{"formula": "α-cristobalite SiO₂(101) with a single-silanol density of 4.9 nm⁻²", "case": "reaction O-Zr(NEtMe)3* + OH → O-Zr(NEtMe)2(NMeCHMe)* + H2O (hydrogen abstraction by a radical; following O-H* + Zr(NEtMe)4 → O-Zr(NEtMe)3* + HNEtMe; the grafted Zr is bonded to one O and one OH of the surface), lateral cell size 1.63 nm²", "xc": "r²SCAN+rVV10", "pre-reaction HOMO level of the slab relative to E_vac [eV]": -4.76, "slab LUMO energy relative to vacuum before the reaction step [eV]": -1.18, "ε_HOMO of the product slab relative to the vacuum level after removal of any volatile product [eV]": -2.64, "lowest unoccupied orbital energy of the slab on the vacuum scale after the step, once any gaseous product has left [eV]": -1.22}